Crystal, Symmetry, Case, Functional, Remark, Result
Mn₂ZrWO₈ (manganese zirconium tungsten oxide), "Cmmm, no. 65", -, PBEsol, not the ground state, incompressibility 148 GPa
spinel zinc gallium oxide, -, "carbon dopant on a zinc site, site fraction 1/4", DD-RSH-CAM, -, calculated ε(lowest unoccupied) − ε(highest occupied) 2.858 eV
K2NiF4-type Ca2SiO4, I4/mmm, "Mg substituting for Ca, 1 in 10", OFR2, -, substitution energy 2.01 eV
Cs4CuBr3, Cmmm, -, PET-MAD-S 1.6 (machine-learned potential), -, θD from the mean sound velocity 109.3 K